crystal	space group	case	theory	remark	result
fcc Cu	-	neutral N interstitial defect, supercell of 27 atoms	PBE+D4	-	DOS near E$_F$ (about ±0.4 eV) 0.306 states/eV per atom
rocksalt CaO (110) surface	-	13.3 Å thick	r²SCAN	-	ionisation energy 3.74 eV
HfZr$_2$NbN$_4$	P-6m2, hexagonal	C atom occupying a N lattice site (next to 3 Nb and 3 Zr), 1 in every 16 substituted	MACE-MPA-0 (machine-learned potential)	-	substitutional energy 1.63 eV
BaCu$_2$Se$_2$	I4/mmm, tetragonal	Br atom occupying a Se lattice site, 1 in every 10 substituted	PBE+D3(BJ)	doubtful: it includes the strain energy of another functional's geometry	substitutional energy 0.70 eV
PbSnSSe	R3m	-	PBEsol	-	compression modulus 58 GPa
CsKO	F-43m, cubic	-	HSE06@PBE	-	theoretical lowest direct bandgap 4.066 eV
TiMoP$_2$ (010) surface	Imm2, orthorhombic	9.8 Å thick	LDA	-	workfunction 4.84 eV
LaAuO$_2$	R-3m, rhombohedral	Ni atom occupying an Au lattice site, doped with 25% nickel	PBE+U	-	total spin magnetic moment of the cell 1 Bohr magnetons; maximum local spin moment 0.925 Bohr magnetons
TiV$_3$Al$_2$C$_2$	P3m1, trigonal	-	r²SCAN	doubtful: it includes the strain energy of another functional's geometry	formation energy per atom -0.67 eV atom⁻¹
WSTe	-	neutral S-on-Te antisite defect in a sheet, supercell of 36 atoms	r²SCAN	doubtful	ionisation energy 4.45 eV
GaScP2	P4/mmm	-	PBE	-	length of lattice vector a 3.691 Å; lattice parameter c 5.424 Å; ρ 3.969 g/cc; mean nearest-neighbour distance 2.610 Å; P–neighbour distance averaged over the 6 closest atoms 2.644 Å
FeCoNi	I4mm	-	WC	-	DOS near E$_F$ (about ±0.2 eV) 1.077 states/eV per atom; average band velocity magnitude at E$_F$ 2.715 10⁵ m/s; spin polarization near E$_F$ -68.41 %; maximum local spin moment 2.560 Bohr magnetons
A15 Zr3Sn	Pm-3n	neutral Zr vacancy, 32-atom cell, Zr-rich	PBE	doubtful: it includes the strain energy of another functional's geometry	formation enthalpy 1.34 eV
ZrNbSi$_2$ (11-20) surface	R-3m, rhombohedral	5.6 Å thick	PBE	-	DOS near E$_F$ (about ±0.2 eV) 0.778 states/eV per atom
AgP$_2$ (001) surface	P2$_1$/c, monoclinic	14.2 Å thick	HSE06@PBE	doubtful: the step to a band edge, which was taken from another method's bands, may not hold here	theoretical lowest direct bandgap 0.719 eV
MoSi2-type Au$_2$Al (001) surface	I4/mmm, tetragonal	8.8 Å thick	MACE-MPA-0 (machine-learned potential)	-	E$_{surf}$ 1.03 J/m²